First-principles data

Formula	Symmetry	Functional	Result
Mg6Ag2Ga	Immm	DFT (r2SCAN)	occupation n_4d per Ag atom 9.9; normalized first moment of the occupied Ag 4d projected density of states about E_F -5.70 eV; occupation n_4s per Ga atom 1.7; normalized first moment of the occupied Ga 4s projected density of states about E_F -6.33 eV; occupation n_4p per Ga atom 3.6; normalized first moment of the occupied Ga 4p projected density of states about E_F -2.59 eV
Ti3NbNi12	P4/mmm	DFT (r2SCAN)	formation energy per atom -0.36 eV atom⁻¹